First-principles data

With r²SCAN, we obtain for orthorhombic Sc4Zn6SiGe (space group #42) (remark: doubtful: the cell and its end members may not have kept one structure) an alloy formation enthalpy from the Fmmm parent compounds Sc2Zn3Si and Sc2Zn3Ge of 0.011 meV per atom.